Calculated properties

HfAg2Ba2Se5 in C2/m by r2SCAN+rVV10 → mean net atomic charge of Ag from Bader analysis 0.28 e, mean net atomic charge of Ba from Bader analysis 1.43 e, mean net atomic charge of Hf from Bader analysis 2.11 e, mean net atomic charge of Se from Bader analysis -1.11 e